First-principles data

Task: estimate the HSE06 hybrid DFT result for C on O's site next to Mg on Zr's site in monoclinic ZrO2 (P21/c) (charge +1, spin 1/2, on the O site with 3 Zr at a mean 2.09 Å, about C1 symmetry, nucleus: Zr with 7 O at 2.10 to 2.20 Å, 3.36 Å from the atom with the most spin) (remark: this charge is never the stable one; the isotropic part lacks core polarization).
Answer: axial ⁹¹Zr hyperfine coupling b (A∥ = a + 2b) -1.33 MHz